Simulation summary

the [TiCl(OH)(H₂O)₄]⁺ cation in water (octahedral coordination, spin doublet) was studied in ωB97M-V/SMD//B3LYP-D4 with no outer waters, where its IAO net charge q(Ti) equals 1.31 e, its partial charge of the coordinated chlorine atom in the intrinsic atomic orbital basis equals -0.62 e, its OH ligand charge (IAO) equals -0.39 e, its average H2O ligand charge (IAO) equals 0.17 e, its most positive H atomic charge (IAO) equals 0.439 e and its spin population on Ti equals 0.99.